When the etch step (*Ge)2(*GeI)GeI + HI(g) → (*Ge)2GeI2 + *GeHI (HI breaking the Ge-Ge dimer bond) on Ge(100)-(2×1), with one I on each dimer atom (1.28 nm² cell) is calculated with r²SCAN+rVV10, the Ge-I distance at the transition state (a bond that the reaction forms) is 3.12 Å, the Ge-H distance at the transition state (a bond that the reaction forms) is 1.78 Å, the scissile I–H bond length in the transition structure is 1.90 Å, the TS bond distance of the Ge–Ge bond cleaved in the reaction is 2.99 Å and the lower bound on the wavenumber of the unstable (imaginary) mode at the TS is 632 cm-1.